{"compound": "a-Al2O3 (7.2 OH/nm²)", "system": "full inhibitor layer of butylamine (bound by BuNH2 + OH* → C4H10N* + H2O), inhibitor coverage 3.6 nm⁻² (molecules), 1.11 nm² cell", "method": "HSE06-D3(BJ)//r2SCAN+rVV10", "remark": "r2SCAN+rVV10 missed its lab check on layers' densities and losses; one patch of a glass that a learned potential made; some protons have moved; the full layer is unfavourable at 200 °C and 100 Pa; the slab has a lower form", "average reaction energy per molecule [eV]": -0.06, "reaction energy of putting back the most weakly held molecule [eV]": 0.19}
{"compound": "a-HfO2 (6.7 OH/nm²)", "system": "full inhibitor layer of (tert-butyl)(dimethylamino)dimethylsilane (bound by SiMe2(tBu)(NMe2) + H* → SiC6H15* + C2H7N), inhibitor coverage 1.7 nm⁻² (molecules), 1.19 nm² cell", "method": "optB88-vdW//r2SCAN+rVV10", "remark": "r2SCAN+rVV10 missed its lab check on layers' densities and losses; one patch of a glass that a learned potential made; this layer may not form", "average reaction energy per molecule [eV]": -1.23, "reaction energy of putting back the most weakly held molecule [eV]": -1.38}